Simulation summary

formula; space group; case; functional; remark; result
CdZnO2; I-42d; Cu-for-Zn substitution (Cu_Zn), 1/8 substitution; r2SCAN; doubtful: the run may have ended in a false, metastable or unconverged electronic or spin state; "net spin magnetisation per cell 1.074 μ_B; maximum local spin moment 0.659 μ_B"
VB3; C2/m; (001) surface, d_slab = 11.0 Å; HSE06; doubtful: it includes the strain energy of another functional's geometry; surface energy 3.96 J/m2
KGaSe2; C2/c; (001) surface, d_slab = 16.1 Å; optB88-vdW; -; electron affinity χ 2.75 eV
CsPb2Cl5; Immm; (100) surface, d_slab = 6.5 Å; HSEsol; -; electron affinity χ 2.82 eV
BiTe2; C2/m; ultrathin sheet, 1-layer; MACE-MPA-0+D3(BJ) (machine-learned potential); -; cleaving energy 0.64 J/m2
ZrTi7N8; Cmmm; neutral Ti vacancy (V_Ti) (site 2 of 4), 32-atom simulation cell; HSE06; -; density of states N(E) averaged over approximately EF ± 0.4 eV 0.282 states/eV per atom
Si7C; Pm; Mg substituting for Si (site 2 of 7), 1 in 28; SevenNet-0 (machine-learned potential); -; energy of substitution 0.59 eV
Cr4Fe; I4/m; -; r2SCAN; -; total magnetic moment per atom 0.48 Bohr magnetons per atom